Calculated properties

Q: What does r2SCAN give for ZrSnGe₄Si₂O₁₆ in Cm, monoclinic?
A: The density is 5.791 g/cm³, the mean distance to the nearest neighbour is 1.863 Å, the lattice constant a is 8.904 Å, the lattice constant b is 5.824 Å, the lattice constant c is 9.992 Å and the β of the conventional cell is 115.9 °.

Q: What does LDA give for Ge₉Sn₂Si in Cm, monoclinic?
A: The density is 5.361 g/cm³, the mean distance to the nearest neighbour is 2.439 Å, the lattice constant a is 7.039 Å, the lattice constant b is 12.20 Å, the lattice constant c is 7.034 Å and the β of the conventional cell is 109.5 °.